DFT results

Q: What does scalar-relativistic ωB97M-V give for an isolated pair of neutral Tc and Re atoms (lowest electronic state found, relative to the separate atoms) (remark: not checked against measurements)?
A: The interaction energy (0.8 Å apart) is 641.5 eV, the interaction energy (0.9 Å apart) is 376.3 eV and the interaction energy (1 Å apart) is 222.8 eV.

Task: estimate the scalar-relativistic PBE0 result for a free pair of neutral rhenium and iridium atoms (lowest-energy state found, with respect to the isolated atoms) (remark: not checked against measurements).
Answer: interaction energy (0.45 Å apart) 7590.3 eV, interaction energy (0.5 Å apart) 5330.1 eV, interaction energy (0.6 Å apart) 2693.7 eV, interaction energy (0.7 Å apart) 1471.5 eV, interaction energy (0.8 Å apart) 839.0 eV and interaction energy (0.9 Å apart) 490.9 eV